Computed values

According to r2SCAN meta-GGA, an O atom (bonded to 1 In and 2 Ga; 3.89 Å from the defect) at interstitial H (charge +1; as a hydroxyl; nearest metals Ga at 2.4 Å, Zn at 2.6 Å, Ga at 2.6 Å, In at 2.7 Å and In at 2.7 Å) in amorphous phase of InGaZnO4 (270 K/ps quench) (remark: such values missed their lab check; a learned potential made the glass) has a C_Q(¹⁷O) of 5.27 MHz and an asymmetry parameter η of the electric field gradient tensor of 0.74.
At the LAK on r²SCAN geometries level, an O atom (bonded to 2 In and 1 Zn; 2.56 Å from the defect) at an O vacancy (charge +2; the missing O was bonded to 3 In; nearest metals In at 2.1 Å, In at 2.2 Å, In at 2.6 Å, In at 2.7 Å and Zn at 3.6 Å) in amorphous InGaZnO_x (In/Ga/Zn molar ratio 3/1/2) (remark: such values missed their lab check; a learned potential made the glass) shows a C_Q(¹⁷O) of 4.55 MHz.
According to LAK on r²SCAN geometries, an O atom (bonded to 2 In and 2 Zn; 3.00 Å from the defect) at interstitial H (charge -1; as a hydroxyl; nearest metals Zn at 2.3 Å, Ga at 2.4 Å, Zn at 2.9 Å, In at 2.9 Å and Ga at 3.0 Å) in amorphous InGaZnO_x (In/Ga/Zn molar ratio 1/2/1) (remark: such values missed their lab check; a learned potential made the glass; metals trap two of the electrons, and in HSE06 such forms are almost never as stable as charge +1; includes a lasting rearrangement of the glass) has a C_Q(¹⁷O) of 2.36 MHz.
According to HSE06 on r²SCAN geometries, an O atom (bonded to 3 Ga; 3.69 Å from the defect) at interstitial H (charge -1; as a hydroxyl; nearest metals Ga at 2.6 Å, Ga at 2.6 Å, In at 2.8 Å, Ga at 3.1 Å and Ga at 3.1 Å) in amorphous indium gallium oxide with an atomic In:Ga ratio of 1:5 (remark: such values missed their lab check; a learned potential made the glass; metals trap two of the electrons, and in HSE06 such forms are almost never as stable as charge +1) has a C_Q(¹⁷O) of 3.41 MHz.
According to r2SCAN meta-GGA, an O atom (bonded to 2 In, 1 Ga and 1 Zn; 3.29 Å from the defect) at interstitial H (charge +1; as a hydroxyl; nearest metals Zn at 2.4 Å, Ga at 2.5 Å, In at 2.7 Å, Zn at 2.8 Å and Ga at 3.1 Å) in amorphous InGaZnO_x (In/Ga/Zn molar ratio 2/1/1) (remark: such values missed their lab check; a learned potential made the glass) has a C_Q(¹⁷O) of 2.47 MHz and an asymmetry parameter η of the electric field gradient tensor of 0.09.
According to r2SCAN meta-GGA, an O atom (bonded to 1 In and 3 Zn; 3.58 Å from the defect) at an O vacancy holding one H (charge -1; as H on metal; the missing O was bonded to 3 In and 1 Zn; nearest metals In at 1.7 Å, Zn at 2.0 Å, Zn at 2.2 Å, Zn at 2.7 Å and Zn at 3.0 Å) in amorphous indium zinc oxide with an atomic In:Zn ratio of 1:3 (remark: such values missed their lab check; a learned potential made the glass; it may ionize in a larger cell; metals trap two of the electrons, and in HSE06 such forms are almost never as stable as charge +1; the sign means little, as η is near 1) has a C_Q(¹⁷O) of 4.13 MHz and an asymmetry parameter η of the electric field gradient tensor of 0.97.
At the HSE06 on r²SCAN geometries level, an O atom (bonded to 1 Ga and 3 Zn at 1.91 to 2.16 Å) in amorphous InGaZnO_x (In/Ga/Zn molar ratio 2/1/2) (no defects, quench #2) (remark: such values missed their lab check; a learned potential made the glass) shows a C_Q(¹⁷O) of -2.05 MHz.
According to HSE06 on r²SCAN geometries, an O atom (neighbours Zn at 1.90 Å (which has 4 O), Zn at 1.91 Å (4 O), Zn at 1.92 Å (4 O); 3.19 Å from the defect) at an O vacancy holding one H (charge +1; as H on metal; the missing O was bonded to 1 Ga and 2 Zn; nearest metals Ga at 1.7 Å, Zn at 1.9 Å, Zn at 2.9 Å, Ga at 3.4 Å and Zn at 3.4 Å) in amorphous InGaZnO_x (In/Ga/Zn molar ratio 1/1/4) (remark: such values missed their lab check; a learned potential made the glass) has a C_Q(¹⁷O) of 4.33 MHz and an asymmetry parameter η of the electric field gradient tensor of 0.57.
According to HSE06 on r²SCAN geometries, an O atom (of a hydroxyl; neighbours Zn at 2.02 Å (which has 4 O), In at 2.12 Å (5 O); H at 0.978 Å; 0.98 Å from the defect) at interstitial H (charge +1; as a hydroxyl; nearest metals Zn at 2.4 Å, In at 2.4 Å, Zn at 2.6 Å, Ga at 2.7 Å and Zn at 2.9 Å) in amorphous In-Ga-Zn oxide (In:Ga:Zn = 2:2:1) (remark: such values missed their lab check; a learned potential made the glass) has a C_Q(¹⁷O) of 6.84 MHz and an asymmetry parameter η of the electric field gradient tensor of 0.52.
At the r2SCAN meta-GGA level, an O atom (bonded to 1 Ga and 2 Zn; 2.79 Å from the defect) at interstitial H (charge +1; as a hydroxyl; nearest metals Zn at 2.4 Å, In at 2.5 Å, Zn at 2.6 Å, In at 2.7 Å and Ga at 3.0 Å) in amorphous InGaZnO_x (In/Ga/Zn molar ratio 4/2/3) (remark: such values missed their lab check; a learned potential made the glass) shows a C_Q(¹⁷O) of 4.66 MHz and an asymmetry parameter η of the electric field gradient tensor of 0.28.